{"compound": "YMnGeO5", "space_group": "P-1", "system": "at 600 K", "method": "r2SCAN+U", "median MFP of heat-carrying phonons [nm]": 5.1, "median group velocity of heat-carrying phonons [km s⁻¹]": 2.9, "thermal-conductivity-weighted median phonon lifetime [ps]": 1.7}
{"compound": "AgMgCr4Se8", "space_group": "F-43m", "system": "for T = 300 K", "method": "r2SCAN meta-GGA", "median MFP of heat-carrying phonons [nm]": 120, "median group velocity of heat-carrying phonons [km s⁻¹]": 2.0, "thermal-conductivity-weighted median phonon lifetime [ps]": 42}
{"compound": "double perovskite Sr2SmSbO6", "system": "for T = 600 K", "method": "r2SCAN meta-GGA", "median MFP of heat-carrying phonons [nm]": 11, "median group velocity of heat-carrying phonons [km s⁻¹]": 2.9, "thermal-conductivity-weighted median phonon lifetime [ps]": 3.5}
{"compound": "BaTm2NiO5", "space_group": "Immm", "system": "for T = 300 K", "method": "r2SCAN+U", "median MFP of heat-carrying phonons [nm]": 12, "median group velocity of heat-carrying phonons [km s⁻¹]": 2.7, "thermal-conductivity-weighted median phonon lifetime [ps]": 4.5}
{"compound": "PbAl2S4", "space_group": "Cccm", "system": "for T = 300 K", "method": "r2SCAN meta-GGA", "median MFP of heat-carrying phonons [nm]": 4.1, "median group velocity of heat-carrying phonons [km s⁻¹]": 2.8, "thermal-conductivity-weighted median phonon lifetime [ps]": 1.4}
{"compound": "Rh(SO4)F", "space_group": "P-1", "system": "for T = 600 K", "method": "r2SCAN meta-GGA", "median MFP of heat-carrying phonons [nm]": 22, "median group velocity of heat-carrying phonons [km s⁻¹]": 3.3, "thermal-conductivity-weighted median phonon lifetime [ps]": 6.3}
{"compound": "Sm3MnGaS7", "space_group": "P63", "system": "for T = 600 K", "method": "r2SCAN meta-GGA", "median MFP of heat-carrying phonons [nm]": 22, "median group velocity of heat-carrying phonons [km s⁻¹]": 2.4, "thermal-conductivity-weighted median phonon lifetime [ps]": 7.1}
{"compound": "Zn2SiO5", "space_group": "Imm2", "system": "for T = 300 K", "method": "r2SCAN meta-GGA", "median MFP of heat-carrying phonons [nm]": 88, "median group velocity of heat-carrying phonons [km s⁻¹]": 2.9, "thermal-conductivity-weighted median phonon lifetime [ps]": 28}